When Ti_Al point defect close to the interface of amorphous Al2O3 on amorphous InGaZnO4 (0.5 Å into the amorphous Al2O3 from interface 2, at a site bonded to 4 O) is calculated with hybrid DFT (HSE06) (remark: one site in one model; one charge is only metastable; this method missed its lab check; includes rebonding), the E − E_V of amorphous InGaZnO4 for the vertical 0 → +1 transition is 2.52 eV, the lattice relaxation energy following the vertical 0 → +1 transition is 1.25 eV and the configuration-coordinate difference ΔQ between the +1 and 0 charge states is 3.4 amu^½ Å.

When N_O point defect close to the interface of amorphous SiO2 on amorphous InGaZnO4 (5.5 Å into the amorphous SiO2 from interface 1, at a site bonded to 2 Si) is calculated with hybrid DFT (HSE06) (remark: one site in one model; one charge is only metastable; this method missed its lab check), the E − E_V of amorphous InGaZnO4 for the vertical -1 → 0 transition is 1.47 eV, the lattice relaxation energy following the vertical -1 → 0 transition is 1.39 eV and the configuration-coordinate difference ΔQ between the 0 and -1 charge states is 2.8 amu^½ Å.